According to optB88-vdW on rev-vdW-DF2 geometries, an ordered monolayer of the thiol C12H26S (R-SH → RS* + H*, R = dodecyl, H* on a surface anion) on clean β-Ga2O3 (010) surface (remark: not checked against measurements; the uncoated surface has a lower, rebuilt form; a small difference, which magnifies errors; at one density or more, includes a rearrangement of the surface) has an energy change per molecule added on taking the packing density from 2.91 to 4.37 per nm² (negative if energy is released) of -2.8 eV. According to r²SCAN+rVV10 on rev-vdW-DF2 geometries, an ordered monolayer of the thiol C6H6S (R-SH → RS* + H*, R = phenyl, H* on a surface anion) on bare tetragonal SrTiO3(001), TiO2-ended (remark: not checked against measurements; a small difference, which magnifies errors; at one density or more, not every molecule is bonded to the surface; at one density or more, protons moved, so the layer isn't quite the equation's product) has an energy change per molecule added on taking the packing density from 3.30 to 4.95 per nm² (negative if energy is released) of -0.6 eV. According to r²SCAN+rVV10 on rev-vdW-DF2 geometries, an ordered monolayer of the alkyne C12H5F17 (R-C≡CH → RCC* + ½ H2, R = 1H,1H,2H,2H-perfluorodecyl) on clean RuAl(110) surface (remark: not checked against measurements; r2SCAN+rVV10's magnetism here may be an artefact; a small difference, which magnifies errors) has an energy change per molecule added on taking the packing density from 2.28 to 2.66 per nm² (negative if energy is released) of -4.9 eV and an energy change per molecule added on taking the packing density from 2.66 to 3.19 per nm² (negative if energy is released) of -2.6 eV. According to r²SCAN+rVV10 on rev-vdW-DF2 geometries, an ordered monolayer of the thiol C6H6S (R-SH → RS* + ½ H2, R = phenyl) on bare WC(0001), ending in W (remark: not checked against measurements; a small difference, which magnifies errors; at one density or more, a ring has leant over, and binds through its carbons) has an energy change per molecule added on taking the packing density from 3.42 to 3.90 per nm² (negative if energy is released) of -2.8 eV and an energy change per molecule added on taking the packing density from 3.90 to 4.55 per nm² (negative if energy is released) of -1.5 eV. According to optB88-vdW on rev-vdW-DF2 geometries, an ordered monolayer of the phosphonic acid C10H6F17O3P (R-PO(OH)2 → RPO3* + H2, R = 1H,1H,2H,2H-perfluorodecyl) on clean Pt(111) (remark: not checked against measurements; a small difference, which magnifies errors) has an energy change per molecule added on taking the packing density from 2.50 to 3.00 per nm² (negative if energy is released) of -1.7 eV and an energy change per molecule added on taking the packing density from 3.00 to 3.75 per nm² (negative if energy is released) of -1.1 eV. At the r²SCAN+rVV10 on rev-vdW-DF2 geometries level, an ordered monolayer of the amine C6H7N (R-NH2 → RNH2*, R = phenyl) on clean W(110) (remark: not checked against measurements; a small difference, which magnifies errors; at one density or more, a ring has leant over, and binds through its carbons) shows an energy change per molecule added on taking the packing density from 3.54 to 4.04 per nm² (negative if energy is released) of 0.5 eV. According to r²SCAN+rVV10 on rev-vdW-DF2 geometries, an ordered monolayer of the thiol C18H38S (R-SH → RS* + ½ H2, R = octadecyl) on clean Ru(0001) (remark: not checked against measurements; a small difference, which magnifies errors) has an energy change per molecule added on taking the packing density from 3.97 to 4.54 per nm² (negative if energy is released) of -3.8 eV and an energy change per molecule added on taking the packing density from 4.54 to 5.29 per nm² (negative if energy is released) of -3.0 eV. At the rev-vdW-DF2 level, an ordered monolayer of the amine C8H19N (R-NH2 → RNH2*, R = octyl) on clean Ni(111) (remark: not checked against measurements; a small difference, which magnifies errors) shows an energy change per molecule added on taking the packing density from 3.85 to 4.81 per nm² (negative if energy is released) of -1.3 eV. According to optB88-vdW on rev-vdW-DF2 geometries, an ordered monolayer of the sulfonic acid C18H38O3S (R-SO3H → RSO3* + H*, R = octadecyl, H* on a surface anion) on bare rutile TiO2(110) (remark: not checked against measurements; sensitive to the slab's thickness; a small difference, which magnifies errors; at one density or more, not every molecule is bonded to the surface; at one density or more, protons moved, so the layer isn't quite the equation's product) has an energy change per molecule added on taking the packing density from 3.49 to 5.23 per nm² (negative if energy is released) of -3.1 eV. According to BEEF-vdW on rev-vdW-DF2 geometries, an ordered monolayer of the amine C12H27N (R-NH2 → RNH2*, R = dodecyl) on clean Ag(111) (remark: not checked against measurements; a small difference, which magnifies errors) has an energy change per molecule added on taking the packing density from 3.97 to 4.63 per nm² (negative if energy is released) of -1.1 eV. According to rev-vdW-DF2, an ordered monolayer of the phosphonic acid C12H11O3P (R-PO(OH)2 → RPO3H* + H*, R = biphenyl-4-yl, H* on a surface anion) on pristine (110) surface of rutile SnO2 (remark: not checked against measurements; sensitive to the slab's thickness; a small difference, which magnifies errors; at one density or more, not every molecule is bonded to the surface; at one density or more, protons moved, so the layer isn't quite the equation's product; at one density or more, a proton has passed between the heads, so the equation gives their average form) has an energy change per molecule added on taking the packing density from 3.11 to 4.66 per nm² (negative if energy is released) of -1.7 eV. According to r²SCAN+rVV10 on rev-vdW-DF2 geometries, an ordered monolayer of the alcohol C12H26O (R-OH → RO* + ½ H2, R = dodecyl) on clean Au(111) (remark: not checked against measurements; without the herringbone reconstruction; a small difference, which magnifies errors) has an energy change per molecule added on taking the packing density from 3.92 to 4.58 per nm² (negative if energy is released) of -0.4 eV and an energy change per molecule added on taking the packing density from 4.58 to 5.49 per nm² (negative if energy is released) of 0.0 eV. According to rev-vdW-DF2, an ordered monolayer of the amine C18H39N (R-NH2 → RNH2*, R = octadecyl) on bare Ir(111) (remark: not checked against measurements; a thicker slab probably binds a little more strongly; a small difference, which magnifies errors) has an energy change per molecule added on taking the packing density from 3.93 to 4.49 per nm² (negative if energy is released) of -1.5 eV and an energy change per molecule added on taking the packing density from 4.49 to 5.24 per nm² (negative if energy is released) of -1.3 eV. At the rev-vdW-DF2 level, an ordered monolayer of the phosphonic acid C12H24F3O3P (R-PO(OH)2 → RPO3H* + H*, R = 12,12,12-trifluorododecyl, H* on a surface anion) on clean AlN(10-10) surface (remark: not checked against measurements; a small difference, which magnifies errors; at one density or more, protons moved, so the layer isn't quite the equation's product; at one density or more, the molecules pull a cation off the surface, and may etch it) shows an energy change per molecule added on taking the packing density from 3.24 to 4.32 per nm² (negative if energy is released) of -3.7 eV. According to rev-vdW-DF2, an ordered monolayer of the phosphonic acid C10H6F17O3P (R-PO(OH)2 → RPO3H* + ½ H2, R = 1H,1H,2H,2H-perfluorodecyl) on clean Ti(0001) (remark: not checked against measurements; r2SCAN+rVV10's magnetism here may be an artefact; a small difference, which magnifies errors; at one density or more, a packing that reacted further is lower, so the layer may not last; at one density or more, without spin, though the layer may be magnetic) has an energy change per molecule added on taking the packing density from 2.25 to 2.69 per nm² (negative if energy is released) of -4.3 eV. At the r²SCAN+rVV10 on rev-vdW-DF2 geometries level, an ordered monolayer of C6H6O (R-OH → RO* + H*, R = phenyl, H* on a surface anion) on pristine m-ZrO2(001) (remark: not checked against measurements; the surface may rebuild to a lower form; a small difference, which magnifies errors) shows an energy change per molecule added on taking the packing density from 2.48 to 3.73 per nm² (negative if energy is released) of -2.2 eV. According to r²SCAN+rVV10 on rev-vdW-DF2 geometries, an ordered monolayer of the thiol C6H6S (R-SH → RS* + ½ H2, R = phenyl) on clean Al(111) (remark: not checked against measurements; a thicker slab binds a little more weakly; a small difference, which magnifies errors) has an energy change per molecule added on taking the packing density from 3.63 to 4.15 per nm² (negative if energy is released) of -1.2 eV and an energy change per molecule added on taking the packing density from 4.15 to 4.84 per nm² (negative if energy is released) of -0.9 eV. According to rev-vdW-DF2, an ordered monolayer of the carboxylic acid C5H10O2 (R-COOH → RCOO* + ½ H2, R = butyl) on clean Pd(111) (remark: not checked against measurements; r2SCAN+rVV10's magnetism here may be an artefact; a small difference, which magnifies errors) has an energy change per molecule added on taking the packing density from 3.81 to 4.36 per nm² (negative if energy is released) of -0.8 eV and an energy change per molecule added on taking the packing density from 4.36 to 5.09 per nm² (negative if energy is released) of 0.1 eV. At the r²SCAN+rVV10 on rev-vdW-DF2 geometries level, an ordered monolayer of the phosphonic acid C10H6F17O3P (R-PO(OH)2 → RPO3H* + ½ H2, R = 1H,1H,2H,2H-perfluorodecyl) on clean NiAl(110) surface (remark: not checked against measurements; a small difference, which magnifies errors) shows an energy change per molecule added on taking the packing density from 2.47 to 2.89 per nm² (negative if energy is released) of -3.6 eV and an energy change per molecule added on taking the packing density from 2.89 to 3.46 per nm² (negative if energy is released) of -2.9 eV. According to r²SCAN+rVV10 on rev-vdW-DF2 geometries, an ordered monolayer of the phosphonic acid C12H24F3O3P (R-PO(OH)2 → RPO3H* + ½ H2, R = 12,12,12-trifluorododecyl) on clean Rh(111) (remark: not checked against measurements; a small difference, which magnifies errors) has an energy change per molecule added on taking the packing density from 3.22 to 4.02 per nm² (negative if energy is released) of -3.0 eV and an energy change per molecule added on taking the packing density from 4.02 to 4.60 per nm² (negative if energy is released) of -2.3 eV. At the rev-vdW-DF2 level, an ordered monolayer of the alcohol C10H5F17O (R-OH → RO* + H*, R = 1H,1H,2H,2H-perfluorodecyl, H* on a surface anion) on clean MgO(100) surface (remark: not checked against measurements; a small difference, which magnifies errors; at one density or more, protons moved, so the layer isn't quite the equation's product) shows an energy change per molecule added on taking the packing density from 2.84 to 3.25 per nm² (negative if energy is released) of -2.6 eV and an energy change per molecule added on taking the packing density from 3.25 to 3.79 per nm² (negative if energy is released) of -0.8 eV. According to r²SCAN+rVV10 on rev-vdW-DF2 geometries, an ordered monolayer of the aminosilane C8H21NSi (O-H* + R-SiMe2(NMe2) → O-SiMe2R* + HNMe2, R = butyl) on hydroxylated wurtzite ZnO(0001), with 5.6 bridging OH per nm² (remark: not checked against measurements; the polar slab has an unscreened field; a small difference, which magnifies errors) has an energy change per molecule added on taking the packing density from 2.22 to 2.77 per nm² (negative if energy is released) of -1.4 eV. At the optB88-vdW on rev-vdW-DF2 geometries level, an ordered monolayer of the sulfonic acid C10H5F17O3S (R-SO3H → RSO3* + ½ H2, R = 1H,1H,2H,2H-perfluorodecyl) on clean Cu(100) (remark: not checked against measurements; a small difference, which magnifies errors) shows an energy change per molecule added on taking the packing density from 2.25 to 2.63 per nm² (negative if energy is released) of -4.5 eV and an energy change per molecule added on taking the packing density from 2.63 to 3.16 per nm² (negative if energy is released) of -2.5 eV. At the BEEF-vdW on rev-vdW-DF2 geometries level, an ordered monolayer of the alcohol C8H18O (R-OH → RO* + ½ H2, R = octyl) on clean Ta(110) (remark: not checked against measurements; a small difference, which magnifies errors) shows an energy change per molecule added on taking the packing density from 3.72 to 4.35 per nm² (negative if energy is released) of -2.7 eV and an energy change per molecule added on taking the packing density from 4.35 to 5.21 per nm² (negative if energy is released) of -1.0 eV. According to BEEF-vdW on rev-vdW-DF2 geometries, an ordered monolayer of the carboxylic acid C12H24O2 (R-COOH → RCOO* + H*, R = undecyl, H* on a surface anion) on clean (0001) facet of α-phase Al2O3 (remark: not checked against measurements; a small difference, which magnifies errors) has an energy change per molecule added on taking the packing density from 2.56 to 3.41 per nm² (negative if energy is released) of -2.8 eV. According to optB88-vdW on rev-vdW-DF2 geometries, an ordered monolayer of the phosphonic acid C6H7O3P (R-PO(OH)2 → RPO3H* + ½ H2, R = phenyl) on clean Nb(110) (remark: not checked against measurements; a small difference, which magnifies errors; at one density or more, a ring has leant over, and binds through its carbons; at one density or more, a proton has passed between the heads, so the equation gives their average form) has an energy change per molecule added on taking the packing density from 3.72 to 4.34 per nm² (negative if energy is released) of -2.7 eV. According to rev-vdW-DF2, an ordered monolayer of the sulfonic acid C12H26O3S (R-SO3H → RSO3* + H*, R = dodecyl, H* on a surface anion) on bare RuO2(110) (remark: not checked against measurements; r2SCAN+rVV10's magnetism here may be an artefact; a small difference, which magnifies errors; at one density or more, without spin, though the layer may be magnetic) has an energy change per molecule added on taking the packing density from 2.55 to 3.40 per nm² (negative if energy is released) of -1.9 eV. At the BEEF-vdW on rev-vdW-DF2 geometries level, an ordered monolayer of the amine C4H11N (R-NH2 → RNH2*, R = butyl) on clean β-Mo2N (001) surface (remark: not checked against measurements; r2SCAN+rVV10's magnetism here may be an artefact; the uncoated surface has a lower, rebuilt form; a small difference, which magnifies errors) shows an energy change per molecule added on taking the packing density from 3.69 to 5.54 per nm² (negative if energy is released) of -0.5 eV. According to BEEF-vdW on rev-vdW-DF2 geometries, an ordered monolayer of the thiol C6HF5S (R-SH → RS* + H*, R = pentafluorophenyl, H* on a surface anion) on pristine m-HfO2(001) (remark: not checked against measurements; the surface may rebuild to a lower form; a small difference, which magnifies errors; at one density or more, includes a rearrangement of the surface; at one density or more, the reference surface relaxed to a lower form) has an energy change per molecule added on taking the packing density from 1.90 to 2.53 per nm² (negative if energy is released) of -1.2 eV. At the rev-vdW-DF2 level, an ordered monolayer of the alkyne C10H18 (C-H* + R-C≡CH → C-CH=CHR*, R = octyl) on H-covered diamond(111) with one H per top C site (remark: not checked against measurements; a small difference, which magnifies errors) shows an energy change per molecule added on taking the packing density from 3.65 to 4.56 per nm² (negative if energy is released) of -1.9 eV and an energy change per molecule added on taking the packing density from 4.56 to 5.21 per nm² (negative if energy is released) of -1.8 eV. At the rev-vdW-DF2 level, an ordered monolayer of the phosphonic acid C10H6F17O3P (R-PO(OH)2 → RPO3* + H2, R = 1H,1H,2H,2H-perfluorodecyl) on clean Co(0001) (remark: not checked against measurements; a small difference, which magnifies errors) shows an energy change per molecule added on taking the packing density from 2.72 to 3.17 per nm² (negative if energy is released) of -2.0 eV and an energy change per molecule added on taking the packing density from 3.17 to 3.81 per nm² (negative if energy is released) of -2.2 eV. At the BEEF-vdW on rev-vdW-DF2 geometries level, an ordered monolayer of the amine C6H7N (R-NH2 → RNH2*, R = phenyl) on bare rutile GeO2(110) (remark: not checked against measurements; sensitive to the slab's thickness; a small difference, which magnifies errors; at one density or more, not every molecule is bonded to the surface) shows an energy change per molecule added on taking the packing density from 2.80 to 3.74 per nm² (negative if energy is released) of -0.2 eV and an energy change per molecule added on taking the packing density from 3.74 to 4.20 per nm² (negative if energy is released) of -0.4 eV.